Computed values

* Y3ONS2 [C2/m]: diffusion Monte Carlo on cohesion (with LDA's fixed nodes) atomisation energy per atom calculated with diffusion QMC 6.50 eV per atom
* CaAl2O(BO3)2 [R-3c]: diffusion Monte Carlo on cohesion (with LDA's fixed nodes) atomisation energy per atom calculated with diffusion QMC 6.47 eV per atom
* Sr3Y2O6 [I4/mmm]: diffusion Monte Carlo on cohesion (with LDA's fixed nodes) atomisation energy per atom calculated with diffusion QMC 5.93 eV per atom
* Ca3SbN [Pm-3m]: diffusion Monte Carlo on cohesion (with LDA's fixed nodes) atomisation energy per atom calculated with diffusion QMC 3.79 eV per atom